Computed values

Na substitutional at the Sn site of freestanding single-layer 1T-SnS2 by rev-vdW-DF2 (remark: the same atoms are lower as another defect; not checked against measurements) => ΔEf(D⁰) with bcc Na and α-Sn reservoirs 1.82 eV
germanium atom replacing tellurium in a free-standing 2H-MoTe2 monolayer by r²SCAN+rVV10 (remark: not checked against measurements) => formation energy when neutral (from diamond-structure Ge and solid Te) 1.64 eV